DFT results

According to HSE06-D3(BJ)//r2SCAN+rVV10, the etch step (*O)2SiF2 + HCl(g) + H2O(g) → (*O)SiClF2 + *OH + H2O(g) (HCl breaking the Si-O back bond, with H2O as the proton's relay) on (0001) face of alpha-quartz SiO2 bearing 9.7 geminal silanols per square nanometer (supercell cross-section 1.44 nm²) (remark: r2SCAN+rVV10 missed its lab check on barriers; a higher saddle may lie on the way; a lower adsorbed state, with the proton already passed, may exist; the saddle covers only a later part of the step) has a barrier height ΔE‡ above the adsorbed pre-reaction complex of 1.67 eV.
At the HSE06-D3(BJ)//r2SCAN+rVV10 with a CCSD(T) cluster correction level, the etch step (*Ge)2SiCl2 + HCl(g) → (*Ge)SiCl3 + *GeH (HCl breaking the Si-Ge back bond; once the site has reacted with 1 Cl2; Ge in place of two of the site's Si neighbours) on Cl-terminated Si(100)-(2×1), one Cl per dimer atom (1.18 nm^2 surface supercell) (remark: r2SCAN+rVV10 missed its lab check on barriers; a lower path may exist; includes the strain of a crowded layer) shows a barrier height measured from the adsorbed state of 2.25 eV, an E_TS − E_separated reactants of 2.09 eV, a reverse activation energy of 2.08 eV and an overall barrier (largest rise from any state to a later one) of 2.25 eV.